crystal; space group; method; formation energy [eV per atom]
Mg2PtZn; No. 123; TM; -0.42